| compound | system | functional | remark | quadrupole coupling C_Q of ¹⁷O [MHz] |
|---|---|---|---|---|
| amorphous indium-gallium oxide (1:5 In:Ga) | O atom (bonded to 1 In and 2 Ga; 3.12 Å from the defect) at interstitial H (charge +1; as a hydroxyl; nearest metals Ga at 2.3 Å, Ga at 2.5 Å, In at 2.5 Å, Ga at 2.6 Å and Ga at 3.0 Å) | LAK on r2SCAN geometries | such values missed their lab check; a learned potential made the glass | -4.79 |
| amorphous In-Ga-Zn oxide (In:Ga:Zn = 5:1:3) | O atom (bonded to 3 In and 1 Zn at 2.12 to 2.48 Å), defect-free, quenched sample 6 | LAK on r2SCAN geometries | such values missed their lab check; a learned potential made the glass | 2.74 |